Calculated properties

Q: What does optB86b-vdW on r2SCAN geometries give for scandium diffusion by exchange with a vacancy in RuSi in #221 (substitutional on the Ru site, paired with V_Ru) (remark: not checked against measurements; an upper bound; activation energies built on it missed their lab check)?
A: The migration barrier (in all three dimensions) is 3.48 eV and the top of the highest hop in which the guest moves (above the lowest guest-vacancy pair) is 2.42 eV.

Task: estimate the r2SCAN+rVV10 result for the reaction Sr-O + H2 → Sr-H + H-O of one molecule with one Sr-O bond in non-crystalline SrTiO₃ (one 2.54 Å bond, chosen for its low-lying saddle point, between the attacked Sr (bonded to 7 O) and the leaving O (bonded to 1 Ti and 3 Sr, at 100°, 104° and 146° to the bond)) (remark: a learned potential made the glass; other bonds change too).
Answer: zero-point correction to the energy of the molecule beside the bond before it reacts (relative to the free gas and the empty glass) 0.15 eV

Q: What does r2SCAN+rVV10//rev-vdW-DF2 give for an adlayer of NO on Rh(100) (1.16 nm² cell)?
A: The mean adsorption energy per adsorbate (negative if bound) (12.0 per nm²) is -2.57 eV and the mean adsorption energy per adsorbate (negative if bound) (13.8 per nm²) is -2.45 eV.

Task: estimate the DD-PBE0 on HSE06 geometries result for Sr on Al's site in wurtzite AlN in P63mc (charge 0, spin 1/2, about Cs symmetry, nucleus: Al with 4 N at 1.87 to 1.90 Å, 3.2 Å from the atom with the most spin, mean of 2 alike) (remark: the isotropic part lacks core polarization).
Answer: isotropic ²⁷Al hyperfine coupling a 1.10 MHz and axial ²⁷Al hyperfine coupling b (A∥ = a + 2b) 0.52 MHz

Task: estimate the rev-vdW-DF2 result for the band of the bend of OH bonded to two Al (the 2nd highest in wavenumber of 3 such; one mode per cell) at the reacting site before the step O-H* + HfCl4 → O-HfCl3* + HCl on amorphous Al₂O₃ with 7.2 OH/nm² (lateral cell size 1.1 nm²) (remark: such values missed their lab check in r2SCAN+rVV10; one small patch, and a learned potential made the glass; other bonds also changed, which the equation doesn't show).
Answer: harmonic wavenumber 950 cm-1

Task: estimate the r2SCAN meta-GGA result for one Y interstitial in organosilicate glass (SiCOH) with one CH3 per Si (+1 charge state, average over supercells) (remark: the glass is a bond-switching model).
Answer: Bader charge of Y (at the start of migration) 2.30 e, net spin moment (at the start of migration) 0.0 μB, distance from Y to its nearest atom (at the start of migration) 2.08 Å and strain energy of the glass (at the start of migration) 9.81 eV

Task: estimate the DD-PBE0 on HSE06 geometries result for a complex of a magnesium vacancy and a substitutional scandium impurity at the magnesium site in MgO (charge +2, spin 3/2, about C2v symmetry, nucleus: Mg with 6 O at 2.03 to 2.20 Å, 4.78 Å from the atom with the most spin, mean of 2 alike) (remark: the isotropic part lacks core polarization).
Answer: isotropic ²⁵Mg hyperfine coupling a 1.37 MHz and axial ²⁵Mg hyperfine coupling b (A∥ = a + 2b) -0.23 MHz

Task: estimate the r2SCAN+rVV10 on rescaled r2SCAN geometries result for nitrogen at an interstitial site in AlNi₃ in #221 (lowest-energy site, N coordinated by 6 Ni, relative to gas-phase N₂) (remark: not checked against measurements; run without spin, though r2SCAN would give the crystal moments).
Answer: solution energy (without zero-point energy) -0.39 eV and solution energy (with zero-point energy from r2SCAN) -0.34 eV

Task: estimate the HSE06 ΔSCF on r2SCAN+rVV10 geometries result for a surface Y atom (bonded to 5 O, and to Cl of the adsorbate; 1.2 Å below the adsorbate-free surface's top heavy atom) beside reacted HfCl4 (split into Cl3Hf (on O and Y) and Cl (on Y)) on hydroxyl-terminated bixbyite Y₂O₃(111) with 3.1 bridging OH groups per square nanometer (at a coverage of 0.52/nm²) (remark: its lab check passed, but had no case like this; other products may be lower; less sure for a transition metal in a compound).
Answer: core-level Y 3d5/2 binding-energy shift (relative to the substrate's own line) 0.16 eV

Task: estimate the rev-vdW-DF2 result for the reaction 1/7 Mo5Si3(s) + SiH4(g) → 5/7 MoSi2(s) + 2 H2(g) (remark: not checked against measurements).
Answer: electronic reaction energy -0.77 eV, reaction free energy with each gas at 1 bar (200 °C) -1.26 eV, reaction free energy with each gas at 1 bar (300 °C) -1.35 eV and reaction free energy with each gas at 1 bar (400 °C) -1.44 eV

Q: What does rev-vdW-DF2 give for the band of the Ge-H stretch of GeH bonded to three Ge (the lower in wavenumber of 2 such; 2 modes per cell) at the reacting site after the step Ge-H* + SiMe3(NMe2) → Ge-SiMe3* + HNMe2 on Ge(111), with one H on each top Ge atom (1.2 nm² cell) (remark: not checked against measurements; the product may have lower forms)?
A: The infrared intensity (per cell, field normal to the surface) is 38 km/mol.

Task: estimate the r2SCAN+rVV10 result for the reaction O-H* + SiH3(NEt2) → O-SiH3* + HNEt2 (first ligand exchange) on α-cristobalite SiO2(101) with 4.9 single silanols per nm² (1.63 nm² cell) (remark: charges from the smooth valence density).
Answer: Bader charge of the reacting O atom at the transition state -1.56 e, Bader charge of the reacting H atom at the transition state 0.55 e, Bader charge of the reacting Si atom at the transition state 2.70 e and Bader charge of the reacting N atom at the transition state -1.43 e

Q: What does r2SCAN-D4//ωB97X-D3(BJ) give for gaseous Mg(OMe)2 (name: dimethoxomagnesium) (remark: not checked against measurements; this method's vertical and adiabatic electronic energies are in an impossible order, so at least one is poor)?
A: The vertical ionization energy is 8.54 eV and the adiabatic ionization energy is 8.58 eV.

Q: What does r2SCAN meta-GGA give for an O atom (bonded to 3 Ga; 3.56 Å from the defect) at interstitial H (charge +1; as a hydroxyl; nearest metals Ga at 2.4 Å, Ga at 2.5 Å, Ga at 2.9 Å, Ga at 3.1 Å and Zn at 3.3 Å) in a-GaZnO (Ga:Zn = 5:1) (remark: not checked against measurements; a learned potential made the glass; without the cell's charged background, about 0.2 eV higher per unit of positive charge; with the core hole its sign may differ)?
A: The initial-state O 1s binding-energy shift (relative to its element's mean in the defect-free film) is 0.24 eV and the initial-state O 1s binding-energy shift (relative to the same atom without the defect) is 0.13 eV.

Task: estimate the r2SCAN-D4//ωB97X-D3(BJ) result for the gas-phase dissociative ionization e⁻ + ScEt2(NH2) → ScEt(NH2) + C2H5⁺ + 2 e⁻ (remark: not checked against measurements).
Answer: thermochemical threshold energy at 0 K 11.01 eV

Task: estimate the HSE06 on r2SCAN+rVV10 geometries result for a freestanding (011)-oriented HfO₂ thin film 8 cation layers thick, cut from the ferroelectric orthorhombic Pca2_1 phase (polarization along c, 1 NH₂⁻ adsorbed on the positive surface and 1 H⁺ on the negative surface per 37 Å² cell) (remark: not checked against measurements; the bare film is only metastable; sensitive to the arrangement of H).
Answer: change in ionisation energy from the bare film (from the bulk band edge, mean of both faces) 0.36 eV

Q: What does r2SCAN-D4//ωB97X-D3(BJ) give for the reactant complex of the gas-phase abstraction Cu(dmap)2 + OH → Cu(CH3N(CH2)CH2CH(CH3)O)(dmap) + H2O (singlet; dmap: 1-dimethylamino-2-propoxide) (remark: not checked against measurements)?
A: The enthalpy at 298 K relative to the separated reactants is -149.0 kJ/mol.

Q: What does r2SCAN meta-GGA give for Ga substituting for In at the P core of a 90° Shockley partial in InP in #216 (Burgers vector 1/6⟨112⟩, line along ⟨110⟩, glide plane (111), core structure: glide set, with the double-period reconstruction, one defect per 16.7 Å of line)?
A: The distance from Ga to its nearest atom (at the core, charge 0) is 2.37 Å, the Löwdin charge of Ga (at the core, charge 0) is 0.15 e, the distance of its best site from the core's centre (charge 0) is 6.5 Å and the excess Voronoi volume of its best site in the clean core (charge 0) is -3.4 %.

Task: estimate the r2SCAN meta-GGA result for amorphous Ga₂O₃ with one added Ir atom (net charge -1, Fermi energy at midgap, cell average over ground-state sites) (remark: not checked against measurements; a learned potential made the glass; charge or spin leaves the guest in some cells).
Answer: solution energy (against bulk Ir) 4.11 eV and solution energy (against a free Ir atom) -3.00 eV

Q: What does optB88-vdW on rev-vdW-DF2 geometries give for an ordered monolayer of the thiol C10H5F17S (R-SH → RS* + ½ H2, R = 1H,1H,2H,2H-perfluorodecyl) on bare Ni(111) (2.75 molecules per nm², 1 per cell) (remark: not checked against measurements; noisy by about 0.05 eV)?
A: The work function of the uncoated surface is 5.38 eV.

Task: estimate the r2SCAN meta-GGA result for an O atom (bonded to 1 In and 2 Zn; 3.84 Å from the defect) at interstitial H (charge -1; as H on metal; nearest metals Zn at 1.6 Å, In at 1.8 Å, Zn at 2.4 Å, Zn at 2.9 Å and Zn at 3.1 Å) in amorphous In-Zn oxide (In:Zn = 1:2) (remark: not checked against measurements; a learned potential made the glass; usually not the lowest form at this charge; without the cell's charged background, about 0.2 eV higher per unit of positive charge; with the core hole its sign may differ).
Answer: initial-state O 1s binding-energy shift (relative to its element's mean in the defect-free film) -0.60 eV and initial-state O 1s binding-energy shift (relative to the same atom without the defect) -0.02 eV

Q: What does harmonic transition-state theory on r2SCAN+rVV10//rev-vdW-DF2 give for the reaction TiCl4* + SiI3* → TiCl3* + SiClI3* on Si/Ti-terminated Ti5Si3(0001) (remark: the same calculation in rev-vdW-DF2 missed its lab check on barriers; run without spin, with rev-vdW-DF2's change with spin added; the program warned about an electronic state; an adsorbed state has a lower form, perhaps behind a barrier; a pose with a barely broken bond is lower; close to its periodic image, so may depend on the cell's size; a much lower path may exist; the path's real top is probably higher; only an estimate, as no saddle converged)?
A: The log10 of the backward rate constant in s⁻¹ (300 °C, per site at unit coverages) is 2.0.

Q: What does PBE0-D3(BJ)/SMD//B3LYP-D4 give for the aqueous oxidation of the Si-Si bond of Si(OH)-Si at a corner of a ten-atom cage cut from silicon and capped with H, as on a (111) face (a cluster model of silicon) by H2O2 with NH3 (3 further explicit waters, etchant at 1 mol/L, its parts already together, multistep oxidation) (remark: this method missed its lab check; the change with temperature is unreliable; rough, as its top isn't a saddle)?
A: The log10 of the Eyring rate per bond in s⁻¹ (80 °C, 1 mol/L of preassociated etchant) is 1.2.

Q: What does PBE0-D3(BJ)/SMD//B3LYP-D4 give for the aqueous cleavage of the Si-O bond of SiF3-OAl(OH)3⁻ (a cluster model of a silicate of Al) by water (+3 explicit H2O, pure H2O, associative) (remark: this method missed its lab check; the metal has fewer neighbors than in many solids, so may react far more easily than its film; the metal may hold too few waters; forms with a further bridge, which can be much lower, were left out)?
A: The Gibbs energy barrier at 25 °C (largest rise from the reactants or any minimum reached first) is 51.5 kJ/mol and the log10 of the Eyring rate per bond in s⁻¹ (25 °C, in pure water) is 3.8.